Calculated properties

LAK on r²SCAN geometries predicts that an O atom (bonded to 1 Ga and 2 Zn; 3.14 Å from the defect) at interstitial H (charge -1; as H on metal; nearest metals Zn at 1.6 Å, Zn at 1.7 Å, Ga at 3.2 Å, Ga at 3.2 Å and Ga at 3.5 Å) in amorphous gallium-zinc oxide (1:1 Ga:Zn) (remark: such values missed their lab check; a learned potential made the glass; usually not the lowest form at this charge; includes a lasting rearrangement of the glass) has a ¹⁷O quadrupolar coupling constant C_Q of 4.53 MHz.

DFT (r2SCAN) predicts that a Zn atom (bonded to 4 O; 2.72 Å from the defect) at interstitial H (charge -1; as a hydroxyl; nearest metals Zn at 2.5 Å, Ga at 2.5 Å, Zn at 2.6 Å, Zn at 2.7 Å and Zn at 3.0 Å) in amorphous gallium-zinc oxide (1:2 Ga:Zn) (remark: such values missed their lab check; a learned potential made the glass; metals trap two of the electrons, and in HSE06 such forms are almost never as stable as charge +1; includes a lasting rearrangement of the glass) has a ⁶⁷Zn NMR quadrupolar coupling parameter C_Q of 30.4 MHz and an EFG asymmetry parameter η of 0.59.

PBEsol ΔSCF on r²SCAN+rVV10 geometries gives an O atom (bonded to C and Hf; accepting an H bond from N; one of 4 alike) of intact adsorbed Hf(OMe)4 on (0001)-oriented β-Si3N4 with 6.0 F per nm² and 6.0 NH per nm² (adsorbed at an areal density of 0.67/nm²) (remark: not checked against measurements; at best metastable, as a reacted form is lower) an O 1s binding energy shift relative to O bonded to C and Hf in gas-phase Hf(OMe)4 of -0.59 eV.

rev-vdW-DF2 predicts that a homoepitaxial Ir adatom layer on Ir(100) (in-plane cell area 1.19 nm²) (remark: lies above a mixture of thinner and denser layers in rev-vdW-DF2) has a work function Φ at 10.1 nm⁻² of 5.57 eV and a mean Bader charge per adsorbate at 10.1 per nm² of -0.07 e.

rev-vdW-DF2 gives CHCOH on the mixed aluminum/ruthenium-terminated RuAl (110) surface (remark: this method missed its lab check on binding energies) a harmonic free energy of adsorption at 10 Pa and 200 °C of -2.04 eV, a harmonic free energy of adsorption at 10 Pa and 300 °C of -1.76 eV and a harmonic free energy of adsorption at 10 Pa and 400 °C of -1.48 eV.

G0W0@ωB97X-D3(BJ)//ωB97X-D3(BJ) predicts that gaseous TiH4 (name: titanium tetrahydride) (remark: not checked against measurements) has an electron binding energy of occupied level 1, numbered downward from the highest with degenerate levels taken together of 11.4 eV and an electron binding energy of occupied level 2, numbered downward from the highest with degenerate levels taken together of 12.4 eV.

HSE06 on r²SCAN geometries gives an In atom (with a share of the trapped electrons; neighbours O at 2.11, 2.24, 2.36 and 2.37 Å; nearest metal In at 2.82 Å; 2.71 Å from the defect) at interstitial H (charge -1; as a hydroxyl; nearest metals In at 2.5 Å, In at 2.6 Å, In at 2.7 Å, In at 2.8 Å and In at 2.9 Å) in amorphous In2O3 (remark: such values missed their lab check, which had only other elements; a learned potential made the glass; it may ionize in a larger cell; metals trap two of the electrons, and in HSE06 such forms are almost never as stable as charge +1; includes a lasting rearrangement of the glass) a C_Q(¹¹⁵In) of -301 MHz and an EFG asymmetry parameter η of 0.32.

DD-r²SCAN gives the lanthanum–magnesium complex (La_Hf–Mg_Hf) in ferroelectric orthorhombic hafnium oxide (lowest-energy configuration for each charge state) (remark: the pair may not be bound; not checked against measurements) a minimum principal component of the elastic dipole tensor, charge state -3, Fermi level at the valence band maximum (positive for expansion) of 14.4 eV, a middle principal elastic dipole moment at charge -3, Fermi level at VBM (sign convention: positive expands the crystal) of 25.7 eV and a most positive principal value of the elastic dipole tensor for charge state -3, Fermi level pinned at the VBM (positive for an expansive defect) of 32.9 eV.

DFT (r2SCAN) predicts that an H atom (of a hydroxyl; nearest O at 1.002 and 1.68 Å; its O has Ga at 1.88 Å (which has 5 O), Zn at 1.96 Å (4 O)) at interstitial H (charge +1; as a hydroxyl; nearest metals Zn at 2.3 Å, Ga at 2.3 Å, Zn at 2.8 Å, Ga at 2.9 Å and Ga at 3.0 Å) in amorphous InGaZnO_x (In/Ga/Zn molar ratio 1/3/2) (remark: such values missed their lab check, which had only other elements; a learned potential made the glass; includes a lasting rearrangement of the glass) has a C_Q (e²qQ/h) of ²H of 0.189 MHz and an EFG asymmetry parameter η of 0.12.

RPBE//r²SCAN+rVV10 predicts that the reaction GeCl3* + H* → GeCl2* + HCl(g) (elimination from an adsorbed fragment; the group's Cl leaves with the other site's H) at the two atoms of one dimer (Si-GeCl3 and Si-H) on otherwise saturated H/Si(001)-(2×1) surface (in-plane supercell area of 2.36 nm²) (remark: not checked against measurements; the saddle may be that of another motion) has a reaction barrier of 2.34 eV.

HISS predicts that an As vacancy near the interface of pseudomorphic In0.5Ga0.5As on InP(001) (9.6 Å into the In0.5Ga0.5As from interface 2, at a site bonded to 2 Ga + 2 In) (remark: one site in one model; shallow levels aren't counted) has an equilibrium defect charge state across the full band gap of In0.5Ga0.5As of 1 e.

LAK on r²SCAN geometries gives CdTe (space group F-43m) doped with 2.3×10²⁰ cm⁻³ N occupying 1.56% of the Te sublattice (neutral dopant repeated periodically, cell clamped at the dopant-free r2SCAN+rVV10 lattice, SO coupling ignored) (remark: not checked against measurements) a doping-induced energy shift of the bottom level of the split CB edge manifold of -0.133 eV, an unfolded spectral weight of the lowest component of the split conduction band minimum of 88 %, a shift with doping of the next-to-lowest level of the split conduction band minimum (CBM) of 0.644 eV and a CB-edge spectral weight in the 2nd-lowest split level of 10 %.